Crystal & Space group & System & Functional & Remark & Result \\
\hline
WSi & P-6m2 & - & rSCAN & - & density of states within about 0.2 eV of the Fermi energy 0.302 states/eV per atom; average v_F 5.093 10⁵ m/s \\
NiSb & F-43m & - & WC & - & density of states within about 0.2 eV of the Fermi energy 0.808 states/eV per atom; average v_F 6.976 10⁵ m/s \\
Rb & I41/amd & - & LDA & - & density of states within about 0.2 eV of the Fermi energy 0.867 states/eV per atom; average v_F 6.300 10⁵ m/s \\
Au4AgIn2Sn & Pmm2 & uniaxial strain ε = -0.75% along [100] & r2SCAN & - & density of states within about 0.2 eV of the Fermi energy 0.319 states/eV per atom; E_strained − E_unstrained 0.179 meV per atom; uniaxial tensile stress (negative in compression) -0.279 GPa \\
InBP2 & P-6m2 & at the lattice parameters of GaBP2 & rVV10 & - & density of states within about 0.2 eV of the Fermi energy 0.098 states/eV per atom \\
CaPdH3 & Pm-3m & on the lattice of CaNiH3 & LDA & doubtful & density of states within about 0.2 eV of the Fermi energy 0.129 states/eV per atom \\
CuMg4As3 & P-6m2 & - & rSCAN & - & density of states within about 0.2 eV of the Fermi energy 0.099 states/eV per atom \\
LaGaCuS4 & I4mm & at 15 GPa & PBE & - & density of states within about 0.2 eV of the Fermi energy 0.371 states/eV per atom \\